Calculated properties

GGA-PBEsol run on orthorhombic In3NAsSb in Imm2, no. 44 (remark: doubtful: it relaxed to a cell whose proportions differ from the given one's by over 8%) finished: density of states within about 0.4 eV of the Fermi energy = 0.248 states/eV per atom